Calculated properties

According to PBE+D3(BJ), trigonal SnPtS3Se [P3m1] has a lowest optical phonon at the zone centre (negative if imaginary) of 27.07 cm⁻¹. At the optB88-vdW level, cubic MgPd [Pm-3m] (at the lattice parameters of MgAg) shows a density of states within about 0.2 eV of the Fermi level of 0.408 states/eV per atom. At the DFT (PBEsol) level, orthorhombic Tl2FBr [Amm2] (at p = 8 GPa) shows a calculated smallest direct gap of 1.558 eV. At the PBE+D3(BJ) level, Al4Te2SeS [P3m1] (+2% uniaxial strain along [1-100]) shows a mean transverse strain of -0.461 %. At the MACE-MPA-0 (machine-learned potential) level, Ge3Si3N8 [Imm2] shows a volume of 9 Å³/atom. At the MACE-MPA-0 (machine-learned potential) level, tetragonal Fe2Co2PdNi [P4/mmm] shows a formation energy of 0.0 eV/atom. According to DFT-LDA, Cs2AgSbCl6 double perovskite [Fm-3m] has a hole mass (harmonic mean over directions) of 0.342 m_e. According to PET-MAD-S 1.6+D3(BJ) (machine-learned potential), tetragonal TiSi5N8 [I-4] (at p = 6 GPa) has a volume of 10 Å³/atom. At the DFT (PBE) level, rhombohedral Li2MnTa3O8 [R3m] (uniaxial strain ∥ [0001]: +3%) shows a density of states within about 0.4 eV of the Fermi level of 0.279 states/eV per atom, a spin polarisation near the Fermi level of 7.52 %, a largest spin moment on one atom of 3.961 μB, an energy relative to the unstrained cell of 3.753 meV/atom and a uniaxial stress, positive in tension of 3.331 GPa. At the MACE-MPA-0 (machine-learned potential) level, monoclinic Ti3W9Al4 [C2] (+1.6% (001) biaxial strain, out-of-plane dimension fixed) shows an energy relative to the unstrained cell of 13.42 meV/atom and a mean in-plane stress, positive in tension of 8.238 GPa. According to DFT (PBEsol), SrVBi2 [I4/mmm] has a volume of 29 Å³/atom. According to DFT-LDA, monoclinic TaSiC2 [Pm] (under biaxial strain of -1% in the (001) plane) has a density of states within about 0.4 eV of the Fermi level of 0.279 states/eV per atom, an energy relative to the unstrained cell of 3.524 meV/atom and a mean in-plane stress, positive in tension of -4.271 GPa.